Compound & Symmetry & Theory & Result \\
\hline
Ga7 Li2 & No. 8 & r2SCAN & shortest Ga–Ga distance 2.44 Å; shortest Li–Ga bond length 2.58 Å \\
Al1 P2 Ta5 & No. 140 & r2SCAN & shortest Ta–P bond length 2.54 Å; shortest Ta–Al bond length 2.77 Å \\
La2NiGa10 & I4/mmm & r2SCAN & shortest Ga–Ga distance 2.44 Å; shortest Ni–Ga bond length 2.51 Å; shortest La–Ga bond length 3.24 Å \\
SrLaScO4 & Cmc21 & r2SCAN & shortest Sc–O bond length 2.05 Å; shortest La–O bond length 2.32 Å; shortest Sr–O bond length 2.38 Å \\
RbNdGeS4 & P21/m & r2SCAN+rVV10 & shortest Ge–S bond length 2.18 Å; shortest Nd–S bond length 2.87 Å; shortest Rb–S bond length 3.29 Å \\
HfTi3CN3 & Pm-3m & r2SCAN & shortest Hf–N bond length 2.17 Å; shortest Ti–C bond length 2.17 Å \\
Gd1 Sn4 Ti6 & No. 166 & r2SCAN & shortest Ti–Ti distance 2.80 Å; shortest Ti–Sn bond length 2.87 Å; shortest Gd–Sn bond length 2.96 Å \\
Ga2 Pt1 Rh3 & No. 26 & r2SCAN & shortest Rh–Ga bond length 2.52 Å; shortest Pt–Ga bond length 2.57 Å \\
C32H16I2N8Sn & No. 2 & r2SCAN+rVV10 & shortest C–H bond length 1.08 Å; shortest C–N bond length 1.33 Å; shortest C–C distance 1.38 Å; shortest Sn–N bond length 2.05 Å; shortest Sn–I bond length 2.84 Å \\
Ag1 Ba1 F6 & No. 2 & r2SCAN & shortest Ag–F bond length 1.93 Å; shortest Ba–F bond length 2.73 Å \\
Ag1 Ga2 Mn1 Rh4 & No. 123 & r2SCAN & shortest Mn–Rh bond length 2.59 Å; shortest Rh–Ga bond length 2.59 Å; shortest Rh–Ag bond length 2.68 Å \\
Ba4Bi3MnO12 & Im-3m & r2SCAN & shortest Mn–O bond length 2.01 Å; shortest Bi–O bond length 2.12 Å; shortest Ba–O bond length 3.00 Å \\